optB88-vdW//rev-vdW-DF2 predicts that the elementary step CH3CH2I* → CH2CH2I* + H* on F-covered Ir(111) with 11.6 preadsorbed F atoms per nm² (1.03 nm² cell) (remark: the same calculation in rev-vdW-DF2 missed its lab check on clean surfaces' barriers) has an energy barrier for the surface reaction from the adsorbed initial state of 1.07 eV, a reverse activation energy relative to the separately adsorbed products of 0.99 eV and an E_TS(covered) − E_TS(clean), both relative to the gas phase of -0.49 eV.
optB88-vdW//rev-vdW-DF2 predicts that the splitting of adsorbed Rh(cod) into adsorbed Rh(cyclo[CCH2CH2CHCHCH2CH2CH]) and adsorbed H on rhodium(100) (cod: 1,5-cyclooctadiene) (remark: the same calculation in rev-vdW-DF2 missed its lab check) has an energy barrier for the surface reaction from the adsorbed initial state of 0.59 eV.